Simulation summary

| Compound | Symmetry | Case | Functional | Result |
|---|---|---|---|---|
| Mg2 Pt3 Ta1 | P4/mmm | - | DFT-LDA | DOS near EF (about ±0.4 eV) 0.406 states/eV per atom |
| Ga1 Mo1 Ni14 | P4/mmm | - | DFT (PBEsol) | DOS near EF (about ±0.4 eV) 1.385 states/eV per atom; degree of spin polarisation around EF -33.19 %; largest on-site spin moment 0.682 Bohr magnetons |
| Co2 Fe6 Ni1 Pt1 | P4mm | - | hybrid DFT (HSE06) | DOS near EF (about ±0.4 eV) 0.292 states/eV per atom; degree of spin polarisation around EF -30.36 %; largest on-site spin moment 3.467 Bohr magnetons |
| Ag1 Al2 La1 Pd1 | Cmme | Pb incorporated on the Al sublattice (5-fold site), 1 in 12 | DFT (r2SCAN) | DOS near EF (about ±0.4 eV) 0.592 states/eV per atom |